Calculated properties

| Crystal | Space group | Case | Functional | Electron affinity [eV] |
|---|---|---|---|---|
| tetragonal YZnAsO (001) | P4/nmm | outermost layer a half-occupied layer of Zn, subsurface As, from the bulk band edges | HSE | 3.09 |
| monoclinic Sr₃Al₂As₄ (110) | C2/c | outermost layer AlAs, subsurface Sr, from the bulk band edges | r2SCAN+rVV10 | 2.31 |
| orthorhombic SrGe₂B₂O₈ (101) | Pnma | outermost layer 2 O, subsurface Sr, from the bulk band edges | HSE | 2.01 |
| orthorhombic Co₂(TeO₃)F₂ (010) | Pnma | outermost layer F, subsurface Co, from the bulk band edges | r2SCAN+U | 3.14 |
| cubic Ir₃Si₇ (211) | Im-3m | outermost layer a half-occupied layer of Si, subsurface 2 Si, from the bulk band edges | HSE | 4.01 |
| cubic potassium manganese trifluoride (100) | - | outermost layer KF, subsurface MnF₂, from the bulk band edges | HSE | 0.16 |
| P2S7 | P21/c | (100) surface, ending in S over S, from the bulk band edges | r2SCAN+rVV10 | 4.29 |
| orthorhombic RbGd₂CuSe₄ (100) | Cmcm | outermost layer RbGd₂CuSe₄, subsurface RbGd₂CuSe₄, from the bulk band edges | r2SCAN+rVV10 | 3.39 |
| Ba2CoB6O12 | R-3 | (01-12) surface, ending in O (out of BO) over Ba, B (out of BO) and O, from the bulk band edges | r2SCAN+U | 1.92 |
| sillimanite (Al₂SiO₅) | - | (100) facet, outermost layer 2 O, subsurface AlSi, from the bulk band edges | HSE | 3.00 |
| triclinic KCdGeAs₂ (010) | P-1 | outermost layer Cd, subsurface 2 As, from the bulk band edges | r2SCAN+rVV10 | 2.91 |
| orthorhombic Ba₄InIrO₈ (041) | Cmmm | outermost layer BaO, subsurface 2 O, from the bulk band edges | r²SCAN | 2.65 |
| tetragonal ordered Mg₀.₆Hg₀.₄Se (001) | I-4m2 | outermost layer a half-occupied layer of Hg, subsurface Se and Hg, from the bulk band edges | HSE | 4.39 |
| rhombohedral Sr₆CaSn(BO₃)₆ (10-11) | R-3 | outermost layer Sr, subsurface 2 O, from the bulk band edges | r²SCAN | 0.18 |
| monoclinic Na₂Ba₂B₁₀O₁₇(OH)₂ (201) | C2 | outermost layer a half-occupied layer of Na₂O₂, subsurface B, from the bulk band edges | HSE | 0.54 |
| cubic Ca₃AsBr₃ (100) | Pm-3m | outermost layer Ca₂AsBr, subsurface CaBr₂, from the bulk band edges | HSE | 2.08 |
| orthorhombic Bi₂SeS₂ (010) | Immm | outermost layer Bi₂SeS₂, subsurface Bi₂SeS₂, from the bulk band edges | HSE | 4.14 |
| triclinic K₂In₂B₂P₄O₁₆(OH)₂ (120) | P-1 | outermost layer O, subsurface O and O, from the bulk band edges | r²SCAN | 3.24 |
| cubic K₂Sn₂O₃ (110) | I2₁3 | outermost layer a half-occupied layer of K₂Sn₂, subsurface O, from the bulk band edges | r²SCAN | 0.47 |
| Mn3Sb4(N2H4)2(OH)2S8 | P-1 | (001) surface, ending in Sb over S, S, Sb and S, from the bulk band edges | r2SCAN+rVV10 | 4.17 |
| monoclinic La₂CuS₄ (001) | P2₁/c | outermost layer S, subsurface La, from the bulk band edges | HSE | 2.04 |
| orthorhombic CdBeTe₂ (110) | Pmc2₁ | outermost layer CdBeTe, subsurface Te, from the bulk band edges | HSE | 3.12 |
| orthorhombic calcium gallium sulfide (011) | Fddd | outermost layer S, subsurface 3 S, from the bulk band edges | HSE | 3.70 |
| orthorhombic Ba₂YGaTe₅ (010) | Cmc2₁ | outermost layer a half-occupied layer of Te, subsurface Te, from the bulk band edges | HSE | 4.69 |